gas-phase oxidative addition Ru(dmbd)(CO)2 + CH3OH → RuH(CH3O)(dmbd)(CO)2, dmbd: 2,3-dimethylbutadiene by ωB97X-D3(BJ) (remark: a species has a lower, rearranged form) → internuclear distance R(O-H) of the ruptured bond in the reaction product 2.55 Å, O–H Mayer bond order in the product (broken bond) 0.00, product Mayer bond order for the newly created Ru–O bond 0.59, product Mayer bond order for the newly created Ru–H bond 0.89